First-principles data

formula, space group, case, method, remark, result, experimental value
orthorhombic ordered Ga0.25Al0.75N, "Pmn2_1, orthorhombic", -, DFT (PBEsol), -, lattice constant a 3.130 Å; lattice constant b 10.84 Å; lattice constant c 5.040 Å; density 4.015 g/cm³; mean distance to the nearest neighbour 1.896 Å; shortest distance between two atoms 1.882 Å, -
D022 NbAl3, "I4/mmm, tetragonal", "lead at the aluminum position (site 2 of 2), 1/27 substitution", DFT (r2SCAN), -, lattice constant a 3.853 Å; lattice constant c 8.615 Å; mean distance from the doped site to its 12 nearest neighbours 2.915 Å; change in volume per atom 1.734 %, -
PtNiGeSi, P4mm, -, DFT (PBEsol), -, lattice constant a 3.317 Å; lattice constant c 4.959 Å; density 10.79 g/cm³; mean distance to the nearest neighbour 2.440 Å; shortest distance between two atoms 2.421 Å, -
tetragonal Co2Cu2Al, "I4/mmm, tetragonal", -, DFT (PBE), -, lattice constant a 2.831 Å; lattice constant c 14.54 Å; density 7.753 g/cm³; mean distance to the nearest neighbour 2.464 Å; shortest distance between two atoms 2.455 Å, -
HfC, I4/mmm, "Sc substituting for Hf, under +0.5% of biaxial strain in the (001) plane, 6.25% Sc", DFT (PBEsol), -, lattice constant a 3.272 Å; lattice constant c 4.611 Å; mean distance from the doped site to its 6 nearest neighbours 2.327 Å; change in volume per atom -0.023 %, -
rhombohedral ordered Sn0.5Ge0.5Se0.5Te0.5, "R3m, rhombohedral", "bromine at the selenium position, doped with 14.3% bromine", DFT (PBE), -, lattice constant a 4.260 Å; lattice constant c 21.89 Å; mean distance from the doped site to its 6 nearest neighbours 3.167 Å; change in volume per atom 1.208 %, -
orthorhombic TaW2, "Fmmm, orthorhombic", -, DFT (r2SCAN), -, lattice constant a 3.200 Å; lattice constant b 4.555 Å; lattice constant c 13.55 Å, -
Ca2NCl, R-3m, "Ge substituting for N, 1 in 7", DFT (PBEsol), -, lattice constant a 3.695 Å; lattice constant c 19.82 Å; mean distance from the doped site to its 6 nearest neighbours 2.741 Å; change in volume per atom 5.851 %, -
zinc-blende InSb, F-43m, -, DFT (r2SCAN), -, lattice constant a 6.557 Å, a = 6.479 Å (298 K)
rhombohedral KBr, "R-3m, rhombohedral", biaxially strained by -2.4% in the (111) plane, DFT (PBE), -, lattice constant a 4.611 Å; lattice constant c 11.87 Å, -
body-centered tetragonal In, -, -, DFT (r2SCAN), "doubtful: the k-mesh, or the interpolation on it, may be too coarse", lattice constant a 3.380 Å; lattice constant c 4.597 Å, "a = 3.252, c = 4.946 Å (tetragonal, 299 K)"
orthorhombic ordered Ga0.5Al0.5N, "Pmn2_1, orthorhombic", "cadmium at the gallium position, 1/8 substitution", DFT (PBEsol), -, lattice constant a 3.152 Å; lattice constant b 5.511 Å; lattice constant c 5.144 Å; mean distance from the doped site to its 4 nearest neighbours 2.172 Å; change in volume per atom 2.152 %, -
tetragonal SrZnNF, "P4/nmm, tetragonal", -, DFT (PBEsol), -, lattice constant a 3.660 Å; lattice constant c 8.370 Å, -
GeSb2Se2Te2, R3m, "Cd substituting for Sb (next to 6 Se), 1 in 8", rVV10, -, lattice constant a 4.197 Å; lattice constant c 40.72 Å; mean distance from the doped site to its 6 nearest neighbours 2.913 Å; change in volume per atom -1.254 %, -
Na4Pd3AuPb4, C222, -, DFT (PBEsol), -, lattice constant a 9.222 Å; lattice constant b 10.33 Å; lattice constant c 5.637 Å, -
rhombohedral Hf2Mo2C3, "R3m, rhombohedral", "niobium at the molybdenum position (3-fold site), 1/8 substitution", DFT (PBEsol), -, lattice constant a 3.128 Å; lattice constant c 30.54 Å; mean distance from the doped site to its 3 nearest neighbours 2.163 Å; change in volume per atom 0.772 %, -